DFT results

Formula  Symmetry  System  Functional  Remark  Result
AuRbTe  Pmma  -  r2SCAN+rVV10  -  zz component of the Au electric-field-gradient tensor in its principal axis system -41.8 ×10²¹ V/m²; electric field gradient asymmetry η at the gold nucleus 0.47
silver(I) permanganate  P2₁/c  -  r2SCAN with spin–orbit coupling  The undoped crystal's own electrons and holes change the coefficient by 10 μV/K or more up to 10¹⁸ per cm³ at 600 K and up to 10²⁰ at 900 K, and the second set's often at heavier doping and lower temperature too. Those values hang on the gap, and on giving electrons and holes the same relaxation time. r2SCAN usually makes a gap too narrow. HSE06 gives these bands a gap of 1.41 eV  intrinsic electrical conductivity divided by the relaxation time at 300 K 4.3e-06 ×10¹⁸ per Ω m s
CaSn5Te6  C2/m  at 300 K  r2SCAN+rVV10  -  phonon frequency at which cumulative κ_lat reaches 50% of the total 45 cm⁻¹; phonon frequency at which cumulative κ_lat reaches 90% of the total 91 cm⁻¹
Mo2O4(PO4)  P212121  -  r2SCAN+U  -  elastic stiffness constant C55 64.9 GPa